DFT results

When a nitrogen antisite on the aluminum site in wurtzite aluminum nitride (charge +3, spin 1/2, about Cs symmetry, nucleus: Al with 4 N at 1.87 to 1.91 Å, 1.91 Å from the atom with the most spin) is calculated with PBEsol on HSE06 geometries, the quadrupole coupling eQVzz/h of ²⁷Al is 4.99 MHz and the net spin on the atom (in its Voronoi cell) is 0.003 electrons. When an interstitial iron atom in alpha-alumina (charge +3, spin 1/2, about Ci symmetry, nucleus: Al with 6 O at 1.80 to 2.10 Å, 2.85 Å from the atom with the most spin, mean of 2 alike, the lower in isotropic coupling's size of 2 such) is calculated with DD-PBE0 on HSE06 geometries, the quadrupole coupling eQVzz/h of ²⁷Al is -3.02 MHz and the net spin on the atom (in its Voronoi cell) is 0.001 electrons. We ran hybrid DFT (HSE06) on an aluminum atom occupying a tin lattice site in rutile tin dioxide (#136) (charge +1, spin 1, about C1 symmetry, nucleus: Al with 6 O at 1.84 to 2.10 Å, part of the defect, 2.09 Å from the atom with the most spin) and found that its quadrupole coupling eQVzz/h of ²⁷Al is 4.06 MHz, its field-gradient asymmetry η is 0.82, its net spin on the atom (in its Voronoi cell) is -0.014 electrons, its net s spin on the atom (in its PAW sphere) is -0.003 electrons, its net p spin on the atom (in its PAW sphere) is -0.006 electrons and its net d spin on the atom (in its PAW sphere) is -0.003 electrons. We ran DD-PBE0 on HSE06 geometries on Al on Hf's site in monoclinic HfO2 (P21/c) (charge 0, spin 1/2, about C1 symmetry, nucleus: Al with 6 O at 1.85 to 2.10 Å, part of the defect, 2.1 Å from the atom with the most spin) (remark: a lower, rearranged state exists) and found that its quadrupole coupling eQVzz/h of ²⁷Al is 6.23 MHz and its net spin on the atom (in its Voronoi cell) is -0.007 electrons.